Calculated properties

Within GGA-PBEsol, Sb incorporated on the Te sublattice in ZnTe in F-43m, No. 216 (net charge -1 e) is found to have an isotropic on-site force constant of Sb of 10.2 eV/Å².